Calculated properties

- h-BN [#194], silicon–silicon complex (SiB–SiB), at the measured lattice, charge +1, spin 1/2, about C1 symmetry, nucleus: N with 2 B at 1.43 Å and 1 Si at 1.69 Å, 1.69 Å from the atom with the most spin: hybrid DFT (HSE06) net p spin on the atom (in its PAW sphere) 0.037 electrons
- alpha-Al<sub>2</sub>O<sub>3</sub>, calcium–vacancy complex (CaAl–VAl), charge -3, spin 1/2, about C1 symmetry, nucleus: O with 4 Al at 1.87 to 2.05 Å, 2.74 Å from the atom with the most spin: hybrid DFT (HSE06) net p spin on the atom (in its PAW sphere) 0.027 electrons
- wurtzite AlN, substitutional cobalt on the aluminum site (CoAl), charge -1, spin 3/2, about C3v symmetry, nucleus: N with 3 Al at 1.84 Å and 1 Co at 2.03 Å, 2.03 Å from the atom with the most spin: hybrid DFT (HSE06) net p spin on the atom (in its PAW sphere) 0.029 electrons
- monoclinic HfO2 [P21/c], Sn on Hf's site next to Ta on Hf's site, charge 0, spin 1/2, about C1 symmetry, nucleus: O with 3 Hf at 2.14 to 2.21 Å and 1 Sn at 2.21 Å, 2.21 Å from the atom with the most spin: hybrid DFT (HSE06) (remark: this charge is never the stable one) net p spin on the atom (in its PAW sphere) 0.052 electrons
- monoclinic ZrO2 [P21/c], vanadium (V, which isn't a vacancy) on Zr's site, charge 0, spin 1/2, about C1 symmetry, nucleus: O with 1 V at 1.90 Å and 2 Zr at 2.09 to 2.10 Å, 1.9 Å from the atom with the most spin: hybrid DFT (HSE06) net p spin on the atom (in its PAW sphere) -0.007 electrons
- HfZrO<sub>4</sub> [#7], aluminum–aluminum complex (AlHf–AlZr), polar orthorhombic phase, Hf and Zr in alternate (001) planes, charge -1, spin 1/2, about C1 symmetry, nucleus: O with 2 Hf at 2.00 to 2.19 Å and 1 Zr at 2.14 Å, 2.69 Å from the atom with the most spin: hybrid DFT (HSE06) (remark: this charge is never the stable one) net p spin on the atom (in its PAW sphere) 0.043 electrons
- alpha-quartz SiO<sub>2</sub>, magnesium–tin complex (MgSi–SnSi), charge -1, spin 1/2, about C1 symmetry, nucleus: O with 1 Si at 1.60 Å and 1 Mg at 1.91 Å, 2.31 Å from the atom with the most spin: hybrid DFT (HSE06) (remark: HSE06, which gave the structure, may spread the hole too far) net p spin on the atom (in its PAW sphere) 0.287 electrons
- wurtzite GaN [P63mc], Sc on Ga's site next to a vacancy of N, charge +2, spin 1/2, about Cs symmetry, nucleus: N with 4 Ga at 1.90 to 1.98 Å, 3.73 Å from the atom with the most spin, mean of 4 alike: hybrid DFT (HSE06) net p spin on the atom (in its PAW sphere) 0.022 electrons